DFT results

When SiH2(NEt2)2 adsorbed on Si(100)-(2×1), with one OH and one H on each dimer, and every OH on the same side of the row (coverage 0.42 per nm², intact) is calculated with r2SCAN+rVV10 (remark: not checked against measurements), the ΔE$_{ads}$ (negative means binding) is -0.80 eV. When the surface reaction CCHCHCO_ads → CHCHC_ads + CO_ads over Ir(211) is calculated with rev-vdW-DF2 (remark: not checked against measurements), the energy of reaction with all species adsorbed separately is -1.26 eV. We ran r2SCAN meta-GGA on a Zn atom (with a share of the trapped electrons; neighbours O at 1.95 and 2.18 Å; H at 1.97 Å; nearest metal In at 2.61 Å; 1.47 Å from the defect) at an O vacancy holding one H (charge -1; as H on metal; the missing O was bonded to 1 In, 1 Ga and 1 Zn; nearest metals Zn at 1.5 Å, Ga at 1.9 Å, In at 2.2 Å, Zn at 2.7 Å and In at 3.1 Å) in amorphous InGaZnO$_{4}$ with a low mass density of 5.24 g cm⁻³ (remark: such values missed their lab check; a learned potential made the glass; metals trap two of the electrons, and in HSE06 such forms are almost never as stable as charge +1) and found that its ⁶⁷Zn NMR quadrupolar coupling parameter C_Q is -28.5 MHz and its quadrupolar asymmetry is 0.62. When Rh on Al's site in RhAl in Pm-3m is calculated with RPBE + dilute-defect thermodynamics (remark: not checked against measurements), the effective energy of formation of the defect at low temperature, stoichiometric crystal is 2.30 eV. When a normal Zn-O bond near the amorphous SiO$_{2}$/amorphous InGaZnO$_{4}$ interface (model 2) (0.1 Å into the amorphous SiO2 from interface 1, total charge 0, reaction: Zn-O + H2 → Zn-H + H-O) is calculated with HISS (remark: one path at one site in one model; may include a change elsewhere in the stack; not checked against measurements), the activation energy of the forward reaction is 1.59 eV, the reverse barrier is 1.43 eV and the reaction energy ΔE$_{r}$ (E$_{FS}$ − E$_{IS}$) is 0.17 eV. We ran r2SCAN+rVV10 on the reaction aniline → C6H6N(CH3)* + H* (in which the surface's O-C bond parts, with what it took from the surface in brackets) on OCH$_{3}$-functionalized α-cristobalite SiO$_{2}$(101) (4.9 groups nm⁻²) (1.63 nm² surface unit cell) (remark: not checked against measurements; a product has no bond to the surface, and might desorb) and found that its reaction energy before product desorption, relative to the separated reactants is -1.08 eV. When bis(ethylcyclopentadienyl)ruthenium adsorbed on a full inhibitor layer of bis(dimethylamino)dimethylsilane (bound by SiMe2(NMe2)2 + H* → SiC4H12N* + C2H7N; 1.8 per nm²), less one molecule per cell, on a-Al$_{2}$O$_{3}$ (7.2 OH/nm²) (1.11 nm² surface unit cell) is calculated with r2SCAN+rVV10 (remark: not checked against measurements; one patch of a glass that a learned potential made; the slab has a lower form), the adsorption energy for molecular (undissociated) adsorption, negative if favourable is -1.17 eV. When the gas-phase dissociative ionization e⁻ + OiPr → MeCHO + CH3⁺ + 2 e⁻ (parent molecule: isopropoxyl radical) is calculated with r2SCAN-D4//ωB97X-D3(BJ) (remark: not checked against measurements), the thermodynamic energy threshold E$_{thr}$ at 0 K is 10.42 eV. When Al-terminated Al$_{3}$Ti(110) slab carrying adsorbed Al(CH$_{3}$CH(CH$_{2}$)CH$_{3}$)(CH$_{3}$) is calculated with rev-vdW-DF2 (remark: this method missed its lab check; some starts fell apart, so it may be short-lived), the formation energy relative to Al(s), CH$_{4}$(g) and H$_{2}$(g) is 2.27 eV. We ran transition-state theory on ωB97M-V//r2SCAN+rVV10 on H2O adsorbed on a full inhibitor layer of acetylacetone (enol) (bound by Hacac + OH* → C5H7O2* + H2O; 3.3 per nm²) on a-HfO$_{2}$ (6.7 OH/nm²) (1.19 nm² surface unit cell) (remark: r2SCAN+rVV10 missed its lab check on layers' densities and losses; one patch of a glass that a learned potential made) and found that its E$_{a}$(molecular desorption, 250 °C) in the Arrhenius rate law is 0.80 eV, its log10(k$_{des}$/s⁻¹) for molecular desorption at 150 °C is 6.5, its log10(k$_{des}$/s⁻¹) for molecular desorption at 250 °C is 8.4, its log10(k$_{des}$/s⁻¹) for molecular desorption at 350 °C is 9.6 and its log10(k$_{des}$/s⁻¹) for molecular desorption at 450 °C is 10.5. When an In atom (bonded to 5 O at 2.09 to 2.30 Å) in amorphous In-Ga-Zn oxide (In:Ga:Zn = 10:1:1) (defect-free, quenched sample 3) is calculated with LAK on r2SCAN geometries (remark: such values missed their lab check, which had only other elements; a learned potential made the glass; the sign means little, as η is near 1), the ¹¹⁵In quadrupolar coupling constant C_Q is -168 MHz. We ran ωB97M-V/SMD//B3LYP-D4 with no outer waters on aqueous [Ti(OH)4(H2O)]⁻ (trigonal bipyramidal, doublet) and found that its HOMO eigenvalue is -6.659 eV, its lowest unoccupied molecular orbital (LUMO) energy (state may be diffuse) is 0.716 eV, its continuum-model energy of solvation is -351.7 kJ/mol and its dipole moment about the center of mass is 7.02 D. When La/Al co-doped SrTiO$_{3}$ perovskite (1 La replacing Sr and 1 Al replacing Ti per 4 f.u.) (lowest arrangement found, (110) film at -2% biaxial strain, space group Pm, pseudocubic axes a ≤ b, single domain at 0 K and fixed strain) is calculated with r2SCAN+rVV10 with PBEsol's Born charges and ε∞ (remark: this method missed its lab check; for one orientation of the dopants; the cell is polar, so this may be a frozen ferroelectric's response; its symmetry isn't settled; omits the quantum motion that keeps real SrTiO3 non-polar), the smallest eigenvalue of the static dielectric tensor is 40.4, the middle eigenvalue of ε$_{static}$ is 70.5 and the static relative permittivity ε$_{r}$ (maximum principal value) is 79.3. We ran DFT (PBEsol) on planar-constrained hexagonal h-AlN with 41.7% of the cations replaced by Er (stress-free, Al$_{28}$Er$_{20}$N$_{48}$ SQS supercell, one configuration) (remark: not checked against measurements) and found that its lattice constant a is 3.580 Å and its c-axis lattice constant is 4.547 Å. We ran r2SCAN+rVV10 on a polar o-phase (Pca21) ZrO$_{2}$ (100) film with 6 layers of metal ions and vacuum on both sides (polar axis ∥ c, biaxial strain ε = -1.5%, uncapped) (remark: not checked against measurements) and found that its effective coordination number in cation layer 1 from the surface, averaged over both faces is 4.8, its effective coordination number in cation layer 2 from the surface, averaged over both faces is 6.1 and its effective coordination number in cation layer 3 from the surface, averaged over both faces is 6.5. When Ni2TaAl in Fm-3m (r2SCAN structure) is calculated with LAK + Boltzmann transport with a constant mean free path (remark: the same calculation in r2SCAN missed its lab check; the lattice has imaginary phonons at 295 K in one or more functionals), the single-band carrier concentration at 295 K from the absolute value of the mean R$_{H}$ is 2.19 ×10²² cm⁻³ and the Hall-effect mobility at 295 K per nm of carrier mean free path is 2.35 cm²/Vs. We ran r2SCAN on r2SCAN+rVV10 geometries on one H2O molecule in amorphous Zr2Al2O7 (at one cell's lowest site, centred 1.09 Å from the nearest atom of the undisturbed glass, closest contact H to O 1.35 Å) (remark: not checked against measurements; a learned potential made the glass; bonds of the glass change; for the intact gas, which may also react with the glass) and found that its dissolution energy (referenced to the free gas, negative if favorable) is 0.17 eV. When polar orthorhombic (Pca21) HfO2 with La on 12.5% of the cation sites and compensating vacancies on 3.12% of the O sites ((001) film at -2% biaxial strain, one quasi-random Hf28La4O62 cell, single domain, axis 1 the long one and 3 along the polarization as counted from fluorite) is calculated with r2SCAN meta-GGA (remark: not checked against measurements; the polar phase is strongly distorted), the C11 is 355 GPa, the C22 is 380 GPa, the C33 is 403 GPa, the C23 is 149 GPa, the C13 is 136 GPa and the C12 is 161 GPa. We ran BEEF-vdW on rev-vdW-DF2 geometries on an ordered monolayer of the carboxylic acid C11H5F17O2 (R-COOH → RCOO* + ½ H2, R = 1H,1H,2H,2H-perfluorodecyl) on (110) face of bare molybdenum (coverage 2.38 molecules nm⁻², 1 per surface cell) (remark: not checked against measurements; a carboxylate has bent over, and binds through its carbon too) and found that its energy of reaction per attached molecule starting from the unfunctionalised substrate and the gas (negative if downhill) is -2.67 eV. We ran LAK on r2SCAN geometries on an H atom (neighbours Zn at 1.72 Å (which has 3 O), In at 2.06 Å (4 O), In at 2.28 Å (5 O); nearest O at 2.63 and 2.79 Å) at an O vacancy holding two H (charge +2; as one H on metal and a hydroxyl; the missing O was bonded to 3 In and 1 Zn; nearest metals Zn at 1.9 Å, In at 2.0 Å, In at 2.3 Å, In at 2.9 Å and Zn at 3.7 Å) in a-InGaZnO (In:Ga:Zn = 1:1:2) (remark: such values missed their lab check, which had only other elements; a learned potential made the glass) and found that its C_Q(²H) is -0.034 MHz and its quadrupolar asymmetry is 0.82. We ran rev-vdW-DF2 on the TaSi$_{2}$(10-12) slab with one I atom substituted at the Ta site 0.8 Å below its Si-terminated surface (I does not stay on-site when relaxed) (remark: this method missed its lab check on pure metals; a host atom moved far off its site; reference state: metastable, as a structure with a displaced host atom lies lower) and found that its energy of segregation from the corresponding site 4.2 Å deep to this site (negative if favorable) is -5.79 eV. When tetragonal (P42/nmc) Hf0.5Zr0.5O2 with Ga on 18.8% of the cation sites and compensating vacancies on 4.69% of the O sites (stress-free, one quasi-random Hf13Zr13Ga6O61 cell) is calculated with HSE06 hybrid DFT (remark: not checked against measurements; the tetragonal cell is distorted, and is tetragonal only on average), the shortest pseudocubic lattice parameter is 5.034 Å, the middle pseudocubic lattice parameter is 5.080 Å and the long-axis lattice parameter of the pseudocubic cell is 5.185 Å. We ran r2SCAN+rVV10 on a 5-layer stack of WS2 in AbA BcB CaC AbA CaC stacking (bottom-up stacking notation, uppercase anions) (remark: not checked against measurements) and found that its mean electrostatic potential at the atomic positions in layer 2 referenced to that in layer 1 (bottom layer counted first) is -46.5 mV, its transferred electron density Δn from layer 1 (lower) to layer 2 (upper) is 1.64 ×10¹² cm⁻², its mean electrostatic potential at the atomic positions in layer 3 referenced to that in layer 2 (bottom layer counted first) is -54.8 mV, its transferred electron density Δn from layer 2 (lower) to layer 3 (upper) is 1.69 ×10¹² cm⁻², its mean electrostatic potential at the atomic positions in layer 4 referenced to that in layer 3 (bottom layer counted first) is -54.9 mV and its transferred electron density Δn from layer 3 (lower) to layer 4 (upper) is 1.71 ×10¹² cm⁻². We ran HSE06 hybrid DFT on hydrogen-occupied oxygen vacancy (one H) in a-In-Ga-Zn-O, metal atomic ratio In:Ga:Zn = 1:2:1 (site neighbors: 1 × In and 2 × Ga, 7-site mean, Fermi level: CBM, references: ½O$_{2}$, ½H$_{2}$) (remark: a learned potential made the glass; not checked against measurements) and found that its energy required to form the defect in charge state +1 is 3.33 eV. We ran r2SCAN-D4//ωB97X-D3(BJ) on the gas-phase dissociative electron attachment e⁻ + AlHF2 → AlF2 + H⁻ (remark: not checked against measurements) and found that its thermodynamic energy threshold E$_{thr}$ at 0 K is 2.78 eV. When one impact of a neutral 4 eV Xe atom on bare Pt(111) (incident at 45° from the normal, on a line that passes 1.61 Å from Pt at the top and 1.20 Å from Pt at the top, slab at 0 K, depths below the host's highest atom, negative above it) is calculated with r2SCAN molecular dynamics (remark: one trajectory, not a mean), the E$_{kin}$ of the slab at 1.3 fs is 0.00 eV, the E$_{kin}$ of the slab at 27.2 fs is 0.00 eV, the E$_{kin}$ of the slab at 53.6 fs is 0.00 eV, the E$_{kin}$ of the slab at 80.1 fs is 0.00 eV, the E$_{kin}$ of the slab at 107.2 fs is 0.02 eV and the E$_{kin}$ of the slab at 130.8 fs is 0.18 eV. We ran r2SCAN+rVV10 on dimethylaminosilane (DMAS) adsorbed on a bare Rh(111) slab (coverage 1.01 per nm², reacted: split into SiC2H6N (on Rh) and 3 × H (on Rh), 3 Si-H bonds opened) and found that its net Bader charge of the original adsorbate species is 0.65 e and its change in work function on adsorption (ΔΦ) is -0.95 eV. When gaseous GeF4(NHMe2) (name: (dimethylamine)tetrafluorogermanium) is calculated with binary-encounter-Bethe (BEB) theory on Hartree-Fock orbitals with an ωB97M-V threshold (remark: not checked against measurements), the electron-impact ionisation rate coefficient for Maxwellian electrons at kT = 2 eV is 4.5e-17 m³/s, the electron-impact ionisation rate coefficient for Maxwellian electrons at kT = 3 eV is 6.5e-16 m³/s, the electron-impact ionisation rate coefficient for Maxwellian electrons at kT = 5 eV is 7.1e-15 m³/s and the electron-impact ionisation rate coefficient for Maxwellian electrons at kT = 10 eV is 5.6e-14 m³/s. When the gas-phase reaction MoOF4 + Si(OOH)(OSiH3)3 → MoO(OOSi(OSiH3)3)F3 + HF (second reactant: a molecular model of a hydroperoxide; surface modeled: silica) is calculated with ωB97M-V//ωB97X-D3(BJ) (remark: not checked against measurements; the new group bends back onto the metal, which a surface may not allow), the enthalpy of reaction at 298 K is 5.7 kJ/mol, the molar Gibbs energy change on reaction at 100 °C and a pressure of 1 bar is 29.0 kJ/mol, the molar Gibbs energy change on reaction at 200 °C and a pressure of 1 bar is 35.0 kJ/mol, the molar Gibbs energy change on reaction at 300 °C and a pressure of 1 bar is 40.9 kJ/mol and the molar Gibbs energy change on reaction at 400 °C and a pressure of 1 bar is 46.6 kJ/mol. We ran DFT (PBEsol) on a nickel disilicide(021) slab (fluorite structure, unreconstructed, terrace ending in a whole Si-Ni-Si layer, vicinal to (111), second lowest-energy edge termination in PBEsol at midway chemical potentials, whose least coordinated atom is Ni with 4 neighbours, with 1 fewer Si atom per period than the crystal and its terraces would have) (remark: not checked against measurements) and found that its surface energy σ (chemical potentials midway between the pure elements' limits) is 1.6 J/m^2. We ran r2SCAN ΔSCF on an O atom (neighbours Ga at 1.91 Å (which has 5 O), Zn at 2.08 Å (4 O), In at 2.16 Å (6 O), In at 2.17 Å (6 O)) in a-InGaZnO (In:Ga:Zn = 2:2:1) (defect-free, melt-quenched sample 7) (remark: not checked against measurements; a learned potential made the glass) and found that its O 1s chemical shift in binding energy, referenced to the average of all O sites in the defect-free film is -0.06 eV. When aqueous [Au(C6H5N3)(H2O)]⁺ (linear, singlet, ligand bound by 1 ring N, protonated at ring N; ligand, in any protonation state: benzotriazole) is calculated with B3LYP-D4/C-PCM with no outer waters, the d(Au–N_ring) is 2.009 Å and the r(Au–O$_{water}$) is 2.084 Å.